DFT results

Q: What does PET-OMat-S (machine-learned potential) give for Cd3Se2Te [P3m1]?
A: The formation enthalpy is -0.56 eV/atom.